Calculated properties

bilayer with In2Se3-oct on top of WSeS; HSE06 with r2SCAN's spin-orbit shift; calculated Eg(WSeS): 1.90 eV; calculated Eg(In2Se3-oct): 1.50 eV
bilayer with ZrSSe on top of PdSe2; HSE06 with r2SCAN's spin-orbit shift; calculated Eg(PdSe2): 2.25 eV; calculated Eg(ZrSSe): 1.38 eV